Simulation summary

We ran DFT-r2SCAN on a neutral La-on-Ga antisite (La_Ga) (4-fold site) in ordered LaNi2In0.5Ga1.5 (space group P-4m2) (relative to the pure elements, supercell of 30 atoms) and found that its formation energy is 1.1 eV. We ran optPBE-vdW on a neutral Ni-on-Co antisite (next to 2 Co, 4 Fe, 4 Ni and 2 Pt) in Fe2Co2PtNi3 (space group Pmm2) (32-atom cell, from the pure elements) (remark: doubtful: it includes the strain energy of another functional's geometry) and found that its formation energy is 0.0 eV. We ran DFT-PBEsol on a neutral Cu-on-Se antisite (Cu_Se) (4-fold site) in CsCuZrSe3 (space group Cmcm) (relative to the pure elements, supercell of 36 atoms) and found that its formation energy is 3.5 eV. We ran WC on a neutral In vacancy defect (v_In) (next to 3 P and 1 Sb) in ordered InP0.5As0.25Sb0.25 (space group P3m1) (relative to the pure elements, supercell of 32 atoms) (remark: doubtful: it includes the strain energy of another functional's geometry) and found that its formation energy is 3.0 eV. We ran DFT-r2SCAN on a neutral Pd-on-Te antisite (Pd_Te) in CrPd5Te (space group P4/mmm) (relative to the pure elements, supercell of 28 atoms) (remark: not the ground state) and found that its formation energy is 1.6 eV. We ran MACE-MPA-0 (machine-learned potential) on neutral interstitial K (K_i) in KAgC2 (space group P4/mmm) (relative to the pure elements, supercell of 32 atoms) and found that its formation energy is -0.5 eV. When a neutral Pt-on-W antisite in W2IrPt (space group P4/mmm) (36-atom cell, from the pure elements) is calculated with PET-OMat-S (machine-learned potential), the formation energy is 0.2 eV. When a neutral interstitial Li atom (Li_i) in ordered Cd0.5Zn0.5In2O4 (space group C2/m) (relative to the pure elements, supercell of 28 atoms) is calculated with DFT-PBEsol, the formation energy is -1.1 eV. We ran rVV10 on neutral interstitial Te (Te_i) in Sn3Te4 (space group R-3m) (28-atom supercell, Sn-rich conditions) (remark: doubtful) and found that its formation energy is 0.9 eV. We ran DFT (LDA) on a neutral Cd vacancy defect (v_Cd) (site 3 of 7) in ordered Cd0.875Hg0.125S0.5Se0.5 (space group P1) (relative to the pure elements, supercell of 32 atoms) (remark: doubtful: it includes the strain energy of another functional's geometry) and found that its formation energy is 3.8 eV. When a neutral Sn vacancy in Y5SnSi2 (space group I4/mcm) (32-atom cell, from the pure elements) is calculated with DFT-PBEsol (remark: doubtful: it relaxed to a cell whose proportions differ from the given one's by over 8%), the formation energy is 3.9 eV. We ran MACE-MPA-0 (machine-learned potential) on a neutral interstitial Li atom (Li_i) in BeCdSe2 (space group I-42d) (relative to the pure elements, supercell of 32 atoms) and found that its formation energy is -0.1 eV. When a neutral Ga vacancy defect (v_Ga) (site 5 of 8) in ordered GaTe0.125Se0.625S0.25 (space group Pm) (relative to the pure elements, supercell of 32 atoms) is calculated with HSE06+D3(BJ) (remark: doubtful: it includes the strain energy of another functional's geometry), the formation energy is 3.0 eV. When a neutral Zr-on-Ti antisite (site 2 of 2) in HfZrTiN3 (space group P2/m) (24-atom cell, from the pure elements) is calculated with DFT-PBEsol, the formation energy is 0.0 eV. We ran vdW-DF2 on a neutral Si vacancy defect (v_Si) (site 1 of 6) in SnSi3C (space group R3m) (relative to the pure elements, supercell of 40 atoms) (remark: doubtful: it includes the strain energy of another functional's geometry) and found that its formation energy is 1.2 eV. We ran SCAN on a neutral Cl vacancy defect (v_Cl) (site 4 of 5) in Li4CuCl5 (space group R3m) (relative to the pure elements, supercell of 40 atoms) (remark: doubtful: it includes the strain energy of another functional's geometry) and found that its formation energy is 5.1 eV. We ran PET-OMat-S (machine-learned potential) on a neutral Ag-on-Au antisite (Ag_Au) in Pd5Au2Ag (space group Pbam) (relative to the pure elements, supercell of 32 atoms) and found that its formation energy is 0.1 eV. We ran DFT-PBEsol on a neutral Pd-on-Br antisite (Pd_Br) (site 2 of 2) in Ba4PtPdBr2 (space group P2/m) (relative to the pure elements, supercell of 32 atoms) and found that its formation energy is 3.3 eV. We ran PET-OMat-S (machine-learned potential) on a neutral Ba-on-In antisite (Ba_In) (next to 2 Ag and 3 In) in BaAgIn6 (space group P4/mmm) (relative to the pure elements, supercell of 32 atoms) and found that its formation energy is 0.5 eV. When a neutral interstitial N atom (N_i) in Ti2AlC (space group R-3m) (relative to the pure elements, supercell of 28 atoms) is calculated with r2SCAN+rVV10, the formation energy is -1.4 eV. We ran DFT-PBEsol on a neutral Cr-on-Hf antisite (Cr_Hf) in ordered Hf0.5Zr0.5Cr2 (space group F-43m) (relative to the pure elements, supercell of 24 atoms) and found that its formation energy is 1.6 eV. When a neutral Ni interstitial in Y2Ni2Te (space group P-6m2) (35-atom cell, from the pure elements) is calculated with DFT (LDA) (remark: doubtful: it includes the strain energy of another functional's geometry), the formation energy is 0.5 eV. When a neutral Sn vacancy defect (v_Sn) (next to 3 Sb and 3 Se) in ordered Sn3SbTe0.5Se1.5 (space group P-1) (relative to the pure elements, supercell of 36 atoms) is calculated with DFT-PBEsol (remark: doubtful), the formation energy is 0.9 eV. We ran DFT-PBEsol on a neutral La-on-Sr antisite (La_Sr) (site 1 of 2) in Sr2LaInTe4 (space group P2/m) (relative to the pure elements, supercell of 32 atoms) and found that its formation energy is 0.0 eV.